Simulation summary

formula, space group, case, method, calculated bandgap [eV]
Lu2TlF7, Cmmm, -, HISS, 7.04
AgP3O8, C2/m, "(110) surface, 4.1 Å thick", HSE06, 5.09
NaLaSe2, R-3m, "(10-10) surface, 12.5 Å thick", PBEsol, 1.66
MgHg2Te3, Cmc2_1, "(100) surface, 6.9 Å thick", LDA, 1.78
HfTa2Nb2, R-3m, "(0001) surface, 9.5 Å film", PBEsol, 0.00
SrRuP, P4/nmm, -, HSE06, 0.00
CrAlSe3, Cmc2_1, "isolated sheet, number of layers: 1", rVV10, 0.80
ordered InP0.5As0.5, Pca2_1, "(100) surface, 10.9 Å thick", HSEsol, 1.04